First-principles data

| Compound | Symmetry | Case | Method | Remark | Formation energy [eV] |
|---|---|---|---|---|---|
| BaYAgS2Se | Cmcm | neutral Se vacancy, 36-atom cell, from the pure elements | DFT-HSE06 | doubtful: it includes the strain energy of another functional's geometry | 2.59 |
| HfMoGe | P31m | neutral Hf_Mo center, 27-atom simulation cell, with respect to the elemental phases | PET-OMat-S (machine-learned potential) | - | -0.06 |
| CaPS3 | - | neutral S_P center in a sheet, 40-atom simulation cell, with respect to the elemental phases | DFT (LDA) | doubtful: it includes the strain energy of another functional's geometry | 2.60 |
| BaAu11Zn | P-1 | neutral Au vacancy (next to 10 Au), 26-atom cell, from the pure elements | PET-OMAD-S (machine-learned potential) | - | 0.63 |
| Hf3ZrC4 | P4/mmm | neutral V_Zr center, 32-atom simulation cell, with respect to the elemental phases | BEEF-vdW | doubtful: it includes the strain energy of another functional's geometry | 8.83 |
| La2Ag4ZnGa3 | P-4m2 | neutral V_Ga center (4-fold site), 30-atom simulation cell, with respect to the elemental phases | DFT-r2SCAN | - | 1.37 |
| ScRh2NiB | P4/mmm | neutral Sc vacancy, 30-atom cell, from the pure elements | DFT-r2SCAN | - | 5.54 |
| Hg2Zn4SeTe5 | P3m1 | neutral O_i center, 36-atom simulation cell, with respect to the elemental phases | DFT-r2SCAN | - | -0.37 |